When the gas-phase dissociation Mo(NtBu)(OH)2 → Mo(OH)2 + NtBu is calculated with r2SCAN-D4//ωB97X-D3(BJ) (remark: not checked against measurements; a ground state's spin is unsure), the dissociation energy at 0 K is 4.64 eV.

We ran rev-vdW-DF2//r2SCAN+rVV10 on the removal of one surface atom as InH3(g) on initially clean InP(110) after adsorption of 16.3 H atoms per nm² (surface unit cell of 1.47 nm²) (remark: not checked against measurements; a rebuilt layer, which a real surface needn't reach; an upper bound) and found that its minimum removal energy over the sites sampled, any ligands coming from the surface is 2.99 eV.

When the Al/Ir-terminated IrAl(110) surface with adsorbed Ir(CH3C(O)CHC(CH2)O) is calculated with rev-vdW-DF2 (remark: this method missed its lab check), the formation energy ΔE_f with respect to solid iridium and gaseous CH4, H2O and H2 is 5.72 eV.

We ran r2SCAN+rVV10 on an isolated slab with 6 metal-atom layers built from bulk ferroelectric Pca21 HfO2 in the (100) orientation (polar axis c, 1×2 cell, bare, doped with 1 La for Hf and 1 interstitial H per 51 Å² cell, dopants in the middle layers) (remark: not checked against measurements; the doped film is only metastable; the k-mesh can miss a band edge) and found that its IE (higher-E_vac face) is 7.67 eV, its surface ionization potential on the side where the vacuum level lies lower is 7.54 eV, its electron affinity E_ea of the termination with the higher vacuum energy is 3.36 eV, its depth of the conduction band minimum below the lower of the two surface vacuum levels is 3.23 eV and its calculated bandgap energy (counting any surface states) is 4.31 eV.

When TaN [P-6m2] (WC-type structure, under a constant hydrostatic tension of 2 GPa, in shear on (0001) along [1-100], other stresses relaxed, stress and strain counted from the hydrostatic state) is calculated with DFT-r2SCAN, the ΔV/V_0 at shear strain γ = 15.8% is 2.1 %, the ΔV/V_0 at shear strain γ = 17.5% is 2.5 % and the ΔV/V_0 at shear strain γ = 21% is 3.6 %.

We ran transition-state theory on r2SCAN+rVV10 on bis(ethylcyclopentadienyl)ruthenium adsorbed on a full inhibitor layer of acetylacetone (enol) (bound by Hacac → C5H7O2* + ½ H2; 2.7 per nm²), less one molecule per cell, on bare Cu(111) (1.48 nm² cell, gas at 10 Pa) (remark: not checked against measurements; the inhibitors move aside, over an unknown barrier; with estimated vibrations) and found that its log10 of the fractional coverage of physisorbed or chemisorbed intact molecules in equilibrium with the gas at 250 °C, not counting reactions is -5.2.

We ran DD-RSH-CAM on the point defect Ga_Ba in rhombohedral barium titanate (remark: this method missed its lab check) and found that its E(1+/1−) - E_VBM is 3.75 eV and its E_CBM - E(1+/1−) is 1.55 eV.

When H2 adsorbed on a full inhibitor layer of HCOOH (bound by HCOOH → CHO2* + ½ H2; 7.6 per nm²) on clean Ru(0001) (surface cell area 1.57 nm², p = 10 Pa) is calculated with transition-state theory on rev-vdW-DF2//r2SCAN+rVV10 (remark: r2SCAN+rVV10 missed its lab check on layers' densities and losses), the log10 of the fractional coverage of physisorbed or chemisorbed intact molecules in equilibrium with the gas at 250 °C, not counting reactions is -8.6.

When an isolated pair of neutral Ag and Hf atoms (lowest electronic state found, the interaction energy over the bare nuclei's repulsion) is calculated with scalar-relativistic r2SCAN (remark: not checked against measurements; lacks spin-orbit coupling, which matters here), the φ(r = 1.8 Å) is 0.000210, the φ(r = 2 Å) is 5.93e-05, the φ(r = 2.2 Å) is -2.01e-05 and the φ(r = 2.4 Å) is -6.21e-05.

We ran r2SCAN+rVV10 on the reaction Ni(PF3)* + PF3(g) → Ni(PF3)2* at the added Ni atom (originally bonded to 3 Ni) on Ni(111) slab with an adatom (surface unit cell of 1.30 nm²) (remark: not checked against measurements; a state may be metastable) and found that its ΔE of ligand uptake is -1.86 eV.

When V_O in a-In-Zn-O (In:Zn = 5:1) (174-atom cell, configuration 7, Fermi energy at the conduction band edge, ½O2 reference) is calculated with HISS (remark: a learned potential made the glass; not checked against measurements), the min. E_f over sites (charge state 0) is 2.89 eV.

We ran binary-encounter-Bethe (BEB) theory on Hartree-Fock orbitals with an ωB97M-V threshold on gaseous AsH2(vinyl) (name: vinylarsine) (remark: not checked against measurements) and found that its total EI cross section (70 eV) is 9.52 Å², its total EI cross section (100 eV) is 8.99 Å², its total EI cross section (200 eV) is 6.82 Å², its total EI cross section (500 eV) is 3.87 Å² and its total EI cross section (1000 eV) is 2.31 Å².

When an O atom (bonded to 1 In and 2 Ga; 3.16 Å from the defect) at interstitial H (charge -1; as a hydroxyl; nearest metals Zn at 2.4 Å, Zn at 2.4 Å, In at 2.5 Å, Ga at 2.6 Å and In at 2.6 Å) in amorphous InGaZnO4 generated with a cooling rate of 270 K/ps is calculated with HSE06 on r2SCAN geometries (remark: such values missed their lab check; a learned potential made the glass; metals trap two of the electrons, and in HSE06 such forms are almost never as stable as charge +1), the ¹⁷O quadrupole coupling C_Q (eQV_zz/h) is 3.57 MHz.

We ran DFT (LDA) on an antiparallel bilayer of BN sliding from Ab Ba to Ab Cb stacking (stacking order: bottom → top, anions: uppercase) (remark: not checked against measurements; the LDA lacks long-range dispersion) and found that its interlayer binding energy (in Ab Ba stacking) is 10.05 meV/Å².

When the point defect Si_Cd in hawleyite (cadmium sulfide) is calculated with r2SCAN with HSE06 band edges (remark: a further charge may be stable), the maximum stable charge state, q_max is 2 e and the minimum stable charge q_min is 1 e.

We ran PW6B95-D3(BJ)//ωB97X-D3(BJ) on the protonolysis reaction Rh(CH2CHCH2)3 + (CH3)2NNH2 → Rh(CH3N(CH3)NH)(CH2CHCH2)2 + CH3CHCH2 in the gas phase (remark: the same calculation in ωB97M-V missed its lab check on transition metals' reaction enthalpies) and found that its molar reaction enthalpy Δ_rH at T = 298 K is 15.8 kJ/mol.